formula; space group; theory; volume [Å³/atom]
InAlPSb; #11; DFT-r2SCAN; 23.0